Simulation summary

transition-state theory on r2SCAN+rVV10 predicts that bis(cyclopentadienyl)nickel adsorbed on a-SiO₂ slab with 4.1 surface OH per nm² (1.45 nm² cell, gas at 10 Pa) (remark: not checked against measurements; one patch of a glass that a learned potential made; the slab has a lower form) has a log10(equilibrium coverage) of the molecularly adsorbed species at 250 °C, as a fraction of sites and with reactions neglected of -5.0.
r2SCAN+rVV10 gives HfCl4 adsorbed on a full inhibitor layer of FC6H4NH2 (bound by FC6H4NH2 + OH* → C6H5NF* + H2O; 3.3 per nm²), less one molecule per cell, on a-HfO₂ slab with 6.7 surface OH per nm² (1.19 nm² cell) (remark: not checked against measurements; includes a rearrangement of the surface; one patch of a glass that a learned potential made) an energy change on adsorption of the intact molecule (negative if bound) of -2.77 eV.
r2SCAN+rVV10 predicts that the reaction MoO2Cl2 → MoO2Cl* + Cl* (opening one of the surface's Si-Ge bonds) on Si₀.₅Ge₀.₅(100)-(2×1):H (1 H per dimer atom) (1.22 nm² cell) (remark: this method missed its lab check on barriers; one random arrangement of the alloy) has an activation energy Ea referenced to the adsorbed state of 1.57 eV and a transition-state energy relative to the separated reactants of 1.11 eV.
transition-state theory on rev-vdW-DF2//r2SCAN+rVV10 predicts that the reaction SiC5H14N* → SiC4H12N* + CH* + H* at a full inhibitor layer of (dimethylamino)trimethylsilane (bound by SiMe3(NMe2) → SiC5H14N* + ½ H2; 1.9 per nm²) on bare Ir(111) (1.59 nm² cell) (remark: r2SCAN+rVV10 missed its lab check on layers' densities and losses; other bonds change too; the products may lie far above their lowest places; with estimated vibrations) has a log10 of the reverse rate constant in s⁻¹ at 250 °C of -1.1.
r2SCAN+rVV10 predicts that MoCl5 adsorbed on a full inhibitor layer of octylphosphonic acid (bound by OctPO3H2 → OctPO3H2*; 4.5 per nm²), less one molecule per cell, on a-Al₂O₃ slab with 7.2 surface OH per nm² (1.11 nm² cell) (remark: one patch of a glass that a learned potential made; the reference layer relaxed to a lower form; the slab has a lower form) has a minimum Cl(molecule)–H(inhibitor) distance of 2.75 Å, a vertical distance of the precursor's Mo above the undisturbed layer's highest heavy atom of -6.0 Å and a net QTAIM (Bader) charge of the adsorbed species of -0.01 e.
transition-state theory on optB88-vdW//r2SCAN+rVV10 predicts that the reaction Mo(CO)6 → Mo(CO)5* + CO* at a full inhibitor layer of CF3COOH (bound by CF3COOH → C2O2F3* + ½ H2; 5.6 per nm²) on pristine TiN(100) (1.78 nm² cell, gas at 10 Pa) (remark: not checked against measurements; a surface atom is drawn up, over an unknown barrier; from a constrained structure, not a true saddle; with estimated vibrations) has an Arrhenius Ea of the reaction from the adsorbed state at 250 °C of 4.61 eV, a log10 of the first-order rate constant for reaction of the adsorbed species, in s⁻¹, at 250 °C of -33.8 and a log10 of the reactive uptake coefficient at 250 °C of -47.0.
optB88-vdW//r2SCAN+rVV10 predicts that the reaction N-H* + MoO2Cl2 → N-MoOCl2(OH)* on θ-TaN(0001) with a complete NH layer occupying the sites of the next N layer (0.89 nm² cell) (remark: r2SCAN+rVV10 missed its lab check on barriers; crowded by its periodic images; its electronic state is in doubt; the adsorbed molecule is an ion) has an activation energy Ea referenced to the adsorbed state of 1.05 eV.
r2SCAN+rVV10 gives the reaction O-H* + MoCl5 → O-MoCl4* + HCl at a full inhibitor layer of butanal (bound by butanal + H* → C4H9O*; 3.0 per nm²) on hydroxylated monoclinic ZrO₂(1̄11) with 4.5 bridging OH nm⁻² (1.33 nm² cell) (remark: not checked against measurements; from a constrained structure, not a true saddle) an activation energy Ea referenced to the adsorbed state of 0.62 eV.
transition-state theory on ωB97M-V//r2SCAN+rVV10 gives tricarbonyl(trimethylenemethane)ruthenium adsorbed on a full inhibitor layer of butanethiol (bound by BuSH + OH* → C4H9S* + H2O; 5.8 per nm²) on hexagonal-phase La₂O₃(0001) hydroxylated to 10.0 OH groups/nm² (1.20 nm² cell, gas at 10 Pa) (remark: not checked against measurements; the slab has a lower form; the surface has many forms, and lower ones may exist; with estimated vibrations) a log10(equilibrium coverage) of the molecularly adsorbed species at 250 °C, as a fraction of sites and with reactions neglected of -10.4.
transition-state theory on optB88-vdW//r2SCAN+rVV10 gives (1,3-cyclohexadiene)(p-cymene)ruthenium adsorbed on Co (0001), bare (1.47 nm² cell) (remark: not checked against measurements; a lower, reacted state exists) an activation energy for molecular desorption from the Arrhenius equation at 250 °C of 1.23 eV, a log10(k_des/s⁻¹) for molecular desorption at 150 °C of 4.2, a log10(k_des/s⁻¹) for molecular desorption at 250 °C of 7.0, a log10(k_des/s⁻¹) for molecular desorption at 350 °C of 8.9 and a log10(k_des/s⁻¹) for molecular desorption at 450 °C of 10.2.
transition-state theory on r2SCAN+rVV10 predicts that the reaction SiMe3(NMe2) → C5H14NSi* + H* (by C-H scission; SiMe3(NMe2) = (dimethylamino)trimethylsilane) on Rh (111), bare (0.99 nm² cell, gas at 10 Pa) (remark: this method missed its lab check on sticking probabilities; assumes that the H is carried off; r2SCAN+rVV10's magnetism here may be an artefact; with estimated vibrations) has a lg(r_net / s⁻¹) per site, competing pathways excluded, T = 150 °C of 4.4, a lg(r_net / s⁻¹) per site, competing pathways excluded, T = 250 °C of 4.3, a lg(r_net / s⁻¹) per site, competing pathways excluded, T = 350 °C of 4.3 and a lg(r_net / s⁻¹) per site, competing pathways excluded, T = 450 °C of 4.3.
rev-vdW-DF2//r2SCAN+rVV10 gives the reaction [C6H5FN]* + HfCl4 → Cl* + [C6H5FN]HfCl3 at a full inhibitor layer of FC6H4NH2 (bound by FC6H4NH2 → C6H5NF* + ½ H2; 5.4 per nm²) on bare Cu(111) (1.48 nm² cell) (remark: not checked against measurements; a surface atom is drawn up, over an unknown barrier) a ΔE_rxn (separated reactants → separated products) of 1.78 eV.
rev-vdW-DF2//r2SCAN+rVV10 predicts that the reaction Mo(cht)(CO)2* + H2 → MoH(CO)2(cht·H)* (and then MoC9H10O2 leaves to the gas) on Si(100)-(2×1), with one H on each dimer atom, carrying the product of Mo(cht)(CO)3 → Mo(cht)(CO)2* + CO (1.18 nm² cell) (remark: not checked against measurements) has an activation energy Ea referenced to the adsorbed state of 1.14 eV, a transition-state energy relative to the separated reactants of 1.08 eV, a reaction energy to the adsorbed products, relative to the separated reactants of 0.50 eV, a ΔE_rxn (separated reactants → separated products) of 1.01 eV and an energy cost of desorbing the volatile by-product of 0.50 eV.
transition-state theory on HSE06-D3(BJ)//r2SCAN+rVV10 predicts that the reaction Mo(C6H6)2 → Mo(C6H6)* + C6H6 on a-TiO₂ slab with 4.1 surface OH per nm² (1.46 nm² cell, gas at 10 Pa) (remark: r2SCAN+rVV10 missed its lab check on sticking probabilities; a lower path may exist; a spin crossing wasn't calculated; a structure isn't fully relaxed; an electron probably moves on adsorption; its electronic state is in doubt; one patch of a glass that a learned potential made; the adsorbed molecule is an ion; the saddle covers only part of the step; the saddle may be that of another motion) has a lg(r_net / s⁻¹) per site, competing pathways excluded, T = 150 °C of 2.6, a lg(r_net / s⁻¹) per site, competing pathways excluded, T = 250 °C of 3.2, a lg(r_net / s⁻¹) per site, competing pathways excluded, T = 350 °C of 2.8 and a lg(r_net / s⁻¹) per site, competing pathways excluded, T = 450 °C of 2.5.
r2SCAN+rVV10 gives the reaction Ru(EtCp)2 → C14H17Ru* + H* (by C-H scission; Ru(EtCp)2 = bis(ethylcyclopentadienyl)ruthenium) at a full inhibitor layer of butyl(dimethylamino)dimethylsilane (bound by SiMe2(nBu)(NMe2) → SiC8H20N* + ½ H2; 1.9 per nm²), less one molecule per cell, on Ru (0001), bare (1.57 nm² cell) (remark: not checked against measurements; the inhibitors move aside, over an unknown barrier) a reaction energy to the adsorbed products, relative to the separated reactants of -2.87 eV.
transition-state theory on optB88-vdW//r2SCAN+rVV10 predicts that Mo(CO)6 adsorbed on a full inhibitor layer of aniline (bound by aniline → C6H6N* + ½ H2; 2.7 per nm²), less one molecule per cell, on W (110), bare (1.48 nm² cell) (remark: not checked against measurements; with estimated vibrations) has a log10(k_des/s⁻¹) for molecular desorption at 150 °C of 11.3 and a log10(k_des/s⁻¹) for molecular desorption at 250 °C of 12.9.
rev-vdW-DF2//r2SCAN+rVV10 gives the reaction Si-H* + Ru(PhEt)(Et-chd) → Si-Ru(Et-chd)(PhEt·H)* (Ru(PhEt)(Et-chd) = (1-ethyl-1,4-cyclohexadiene)(ethylbenzene)ruthenium) on 4H-SiC(0001) slab with every top-layer silicon atom terminated by one hydrogen atom (0.98 nm² cell) (remark: r2SCAN+rVV10 missed its lab check on barriers; a higher saddle may lie on the way; a lower path may exist; on the hexagonally stacked one of this polytype's two terraces) a transition-state energy relative to the separated reactants of 1.85 eV.
HSE06-D3(BJ)//r2SCAN+rVV10 gives the reaction N-H* + Ru(EtCp)2 → N-Ru(EtCp)* + EtCpH (Ru(EtCp)2 = bis(ethylcyclopentadienyl)ruthenium) at a full inhibitor layer of (dimethylamino)trimethylsilane (bound by SiMe3(NMe2) + H* → SiC3H9* + C2H7N; 2.5 per nm²) on amorphous Si2N2O with 1.7 NH2, 3.4 OH and 3.4 NH per nm² (1.18 nm² cell) (remark: not checked against measurements; a higher saddle may lie on the way; from a constrained structure, not a true saddle; its edge-sharing tetrahedra may be unusually reactive; one patch of a glass that a learned potential made; the slab has a lower form) a transition-state energy relative to the separated reactants of 3.01 eV, an activation energy Ea referenced to the adsorbed state of 3.72 eV and a transition-state destabilization by the inhibitor (positive if raised), inhibited minus uninhibited surface at their respective best sites of 1.61 eV.
HSE06-D3(BJ)//r2SCAN+rVV10 gives the reaction MoCl5 → MoCl4* + Cl* at a full inhibitor layer of (dimethylamino)trimethylsilane (bound by SiMe3(NMe2) + H* → SiC3H9* + C2H7N; 2.8 per nm²) on OH-terminated wurtzite ZnO(0001) with a bridging hydroxyl density of 5.6 nm⁻² (1.44 nm² cell) (remark: not checked against measurements; in the adsorbed product the ligand only bridges to the surface; the polar slab has an unscreened field) a reaction energy to the adsorbed products, relative to the separated reactants of -0.68 eV.
HSE06-D3(BJ)//r2SCAN+rVV10 gives bis(cyclopentadienyl)ruthenium adsorbed on amorphous MoO₃ surface bearing 4.1 OH groups per square nanometer, a model of the native oxide on Mo metal (1.46 nm² cell) (remark: not checked against measurements; a structure isn't fully relaxed; an electron probably moves on adsorption; its electronic state is in doubt; one patch of a glass that a learned potential made; the adsorbed molecule is an ion) an energy change on adsorption of the intact molecule (negative if bound) of -1.37 eV.
optB88-vdW//r2SCAN+rVV10 predicts that the reaction Mo(C6H6)(C6H5)* + H2 → Mo(C6H5)(H2)* + C6H6 (with the co-reactant's H-H bond parted) on Cu2O(100) with 5.6 bridging OH per nm² (a model of copper's native oxide), carrying the product of Mo(C6H6)2 → C12H11Mo* + H* (by C-H scission) (1.43 nm² cell) (remark: not checked against measurements; the precursor's own reaction is doubtful) has a ΔE_rxn (separated reactants → separated products) of 1.41 eV.
transition-state theory on r2SCAN+rVV10 gives the reaction C8H20NSi* + H2 → SiMe2(nBu)(NMe2) + H* at a full inhibitor layer of butyl(dimethylamino)dimethylsilane (bound by SiMe2(nBu)(NMe2) → SiC8H20N* + ½ H2; 2.0 per nm²) on Mo (110), bare (1.54 nm² cell, gas at 10 Pa) (remark: this method missed its lab check on layers' densities and losses; a barrierless path may exist; a higher saddle may lie on the way) a log10 of the reverse rate constant in s⁻¹ at 250 °C of 8.8 and a log10 of the reactive uptake coefficient at 250 °C of -1.8.
transition-state theory on optB88-vdW//r2SCAN+rVV10 gives (1,3-cyclohexadiene)(p-cymene)ruthenium adsorbed on (0001) surface of wurtzite CoO bearing 5.7 bridging OH groups per square nanometre, representing cobalt native oxide (1.40 nm² cell) (remark: not checked against measurements; this method nearly closes the oxide's gap) an activation energy for molecular desorption from the Arrhenius equation at 250 °C of 1.22 eV, a log10(k_des/s⁻¹) for molecular desorption at 150 °C of 4.2, a log10(k_des/s⁻¹) for molecular desorption at 250 °C of 7.0, a log10(k_des/s⁻¹) for molecular desorption at 350 °C of 8.9 and a log10(k_des/s⁻¹) for molecular desorption at 450 °C of 10.2.
transition-state theory on r2SCAN+rVV10 gives the reaction Mo(PhEt)(PhEt·H)* + H2 → MoH(PhEt)* + PhEt·H2 on product state of O-H* + Mo(PhEt)2 → O-Mo(PhEt)(PhEt·H)* on a-Ta₂O₅ at 4.7 OH nm⁻² (1.27 nm² cell, gas at 10 Pa) (remark: not checked against measurements; a lower path may exist; a structure isn't fully relaxed; one patch of a glass that a learned potential made; the precursor's own reaction is doubtful; the reference surface isn't in its lowest form; the saddle may be that of another motion; the slab has a lower form; the surface rearranged as it relaxed) a log10 of the reverse rate constant in s⁻¹ at 250 °C of 10.0 and a log10 of the reactive uptake coefficient at 250 °C of -8.7.
transition-state theory on HSE06-D3(BJ)//r2SCAN+rVV10 gives the reaction Ru(acac)2* + H2 → RuH(acac)* + Hacac on amorphous Si3N4 with 4.3 NH2 and 4.3 NH per nm², carrying the product of N-H* + Ru(acac)3 → N-Ru(acac)2* + Hacac (2.33 nm² cell, gas at 10 Pa) (remark: not checked against measurements; a higher saddle may lie on the way; an approximate top, which may be no true saddle; its edge-sharing tetrahedra may be unusually reactive; one patch of a glass that a learned potential made; the slab has a lower form) a lg(r_net / s⁻¹) per site, competing pathways excluded, T = 150 °C of -11.1, a lg(r_net / s⁻¹) per site, competing pathways excluded, T = 250 °C of -8.5, a lg(r_net / s⁻¹) per site, competing pathways excluded, T = 350 °C of -6.7 and a lg(r_net / s⁻¹) per site, competing pathways excluded, T = 450 °C of -5.5.
rev-vdW-DF2//r2SCAN+rVV10 gives the reaction C5H13O2Si* + H2O → C5H14O3Si + H* at a full inhibitor layer of trimethoxy(propyl)silane (bound by Si(nPr)(OMe)3 + H* → SiC5H13O2* + CH4O; 2.0 per nm²) on amorphous WO₃ with an OH density of 4.1 nm⁻², as a model of native W oxide (1.46 nm² cell) (remark: r2SCAN+rVV10 missed its lab check on layers' densities and losses; one patch of a glass that a learned potential made) an activation energy Ea referenced to the adsorbed state of 0.94 eV, a transition-state energy relative to the separated reactants of 0.64 eV, a reaction energy to the adsorbed products, relative to the separated reactants of -0.21 eV, a ΔE_rxn (separated reactants → separated products) of 0.85 eV and an energy cost of desorbing the volatile by-product of 1.06 eV.
r2SCAN+rVV10 gives (cyclopentadienyl)trimethoxohafnium adsorbed on bare C54-phase TiSi₂(001) (1.57 nm² cell) (remark: not checked against measurements; the slab has a lower form) an energy change on adsorption of the intact molecule (negative if bound) of -3.54 eV.
transition-state theory on r2SCAN+rVV10 predicts that the reaction Ru(tmm)(CO)3 → C7H5O3Ru* + H* (by C-H scission; Ru(tmm)(CO)3 = tricarbonyl(trimethylenemethane)ruthenium) at a full inhibitor layer of butanal (bound by butanal → C4H7O* + ½ H2; 5.4 per nm²), less one molecule per cell, on Pt (111), bare (1.67 nm² cell, gas at 10 Pa) (remark: not checked against measurements; the reference layer relaxed to a lower form; with estimated vibrations) has a log10 of the pre-exponential factor for the reaction from the adsorbed state in s⁻¹ at 250 °C of 11.8.
rev-vdW-DF2//r2SCAN+rVV10 predicts that the reaction Ti(NMe2)4 → Ti(NMe2)3* + NMe2* (Ti(NMe2)4 = tetrakis(dimethylamido)titanium) on disordered RuO₂ layer on Ru(0001), with 3.8 OH per nm² (a model of ruthenium's native oxide) (1.57 nm² cell) (remark: r2SCAN+rVV10 missed its lab check on barriers; its electronic state is in doubt; one patch of a glass that a learned potential made; other bonds change too) has a transition-state energy relative to the separated reactants of -1.09 eV.